YPdHgGe2 (I-4m2)
functional: HSE06
enthalpy of formation: -0.57 eV/atom

In4N2PAs (Pmm2)
functional: HSE06
volume per atom: 20.6 Å³/atom

Li2SiSSe2 (Cmc21), lattice parameters set to Li2GeSSe2 values
functional: HSE06
computed bandgap energy: 3.35 eV

Li2PbBr4 (C2/m)
functional: TM
remark: doubtful: it relaxed to a cell whose proportions differ from the given one's by over 8%
volume per atom: 28.1 Å³/atom

ordered Sn0.125Ge0.875 (P-4m2)
functional: PBEsol
volume per atom: 24.3 Å³/atom

CuIn4Sb4S (R3m)
functional: r²SCAN
density: 5.487 g/cm3
nearest-neighbor distance averaged over all atoms: 2.679 Å
cell length a: 4.487 Å
lattice constant c: 54.26 Å
average of the 4 shortest interatomic distances from the Cu site: 2.599 Å

CaLaCu2As2 (P-3m1)
functional: r²SCAN+rVV10
volume per atom: 20.4 Å³/atom

GeZr2O6 (Cm)
functional: PBEsol
static relative permittivity: 22.4

LiHf2Ti (P4/mmm)
functional: MACE-MPA-0 (machine-learned potential)
lowest ω_opt(Γ) (< 0 if imaginary): 65.96 cm-1

BaMg8As6 (R-3)
functional: PBEsol
enthalpy of formation: -0.68 eV/atom

Hf2CrN3 (Immm), +1.5% (001) biaxial strain
functional: r²SCAN+rVV10
mean density of states in a window of roughly ±0.2 eV centred on EF: 0.245 states/eV per atom
spin polarization near the Fermi level: -10.97 %
highest spin magnetic moment among all atomic sites: 2.730 μ_B

CaAl2SnO6 (R3)
functional: HLE16
conduction-band effective mass: 0.50 m0

BaPdZnIn (R3m), lattice parameters set to BaAuZnIn values
functional: r²SCAN
nearest-neighbor distance averaged over all atoms: 2.913 Å
average of the 6 shortest interatomic distances from the Pd site: 2.750 Å

WAlS4 (C2/m)
functional: r²SCAN+SOC
volume per atom: 19.0 Å³/atom

BeAg2HfTe3Se (P1)
functional: HSE06
enthalpy of formation: -0.52 eV/atom

cinnabar-type HgSe (P3221), -1.5% biaxial strain in the (11-20) plane
functional: LDA
lowest ω_opt(Γ) (< 0 if imaginary): 30.30 cm-1

CsNaPdH2 (I4mm)
functional: r²SCAN
volume per atom: 22.5 Å³/atom

Ti2WRu (Fm-3m)
functional: PBEsol
lowest ω_opt(Γ) (< 0 if imaginary): 161.0 cm-1
λe-ph: 0.417
mean free path le of conduction electrons at 300 K: 7.302 nm

SnPbGe3Si3 (Pm), -1.6% (001) biaxial strain
functional: PBEsol
remark: without LO-TO splitting
ω_max(Γ): 364 cm-1

ZrSiC2 (R3m)
functional: CHGNet 0.3.0 (machine-learned potential)
volume per atom: 13.2 Å³/atom

W3TaSi8 (P4/mmm)
functional: r²SCAN
density: 9.692 g/cm3
nearest-neighbor distance averaged over all atoms: 2.608 Å
cell length a: 3.222 Å
lattice constant c: 15.80 Å
average of the 10 shortest interatomic distances from the Ta site: 2.661 Å

Cu3PS4 (copper(I) tetrathiophosphate) (P-43m)
functional: PET-MAD-S 1.6 (machine-learned potential)
G_Hill: 34.68 GPa
E_Hill: 91.33 GPa
C11: 111.1 GPa
C12: 68.93 GPa
C44: 48.42 GPa
polycrystalline Poisson's ratio ν (Hill average): 0.317

Ba2CdH6 (P-3m1), lattice parameters set to Ba2MgH6 values
functional: r²SCAN
remark: without LO-TO splitting
ω_max(Γ): 1237 cm-1

Pd3In (Pm-3m), +0.75% biaxial strain in the (111) plane
functional: HSE06
remark: doubtful: the k-mesh, or the interpolation on it, may be too coarse
mean density of states in a window of roughly ±0.2 eV centred on EF: 0.485 states/eV per atom